Simulation summary

GLLB-SC gives ordered GeS0.125Se0.875 in No. 6 (under uniaxial strain of +2.4% in the [010] direction) a calculated VBM–CBM gap of 1.3 eV. HSE06@PBE predicts that AlIn5N6 in No. 157 has a calculated VBM–CBM gap of 1.0 eV. r2SCAN gives AgIn2LiTe4 in No. 82 a calculated VBM–CBM gap of 1.3 eV. PBE gives tetragonal O3PbTi a calculated VBM–CBM gap of 2.0 eV.